DFT results

At the transition-state theory on optB88-vdW//r2SCAN+rVV10 (no better than guessing on published processes) level, the initial uptake of tetrakis(dimethylamido)molybdenum after the inhibitor aniline (100 Pa; a full layer wherever it stays) on clean Mo(110) vs. a-Si3N4, σ(NH2) = 4.3 nm⁻², σ(NH) = 4.3 nm⁻² (precursor at 10 Pa) (remark: r2SCAN+rVV10 missed its lab check on sticking probabilities; first steps on ideal surfaces, not a film's selectivity; one patch of a glass that a learned potential made; the reference surface relaxed to a lower form; the slab has a lower form; this approach missed its lab check on selectivity) shows a log10 of the uptake rate ratio of Mo(110) to Si3N4 at 150 °C of -14.7, a log10 of the uptake rate ratio of Mo(110) to Si3N4 at 250 °C of -12.4 and a log10 of the uptake rate ratio of Mo(110) to Si3N4 at 350 °C of -10.8.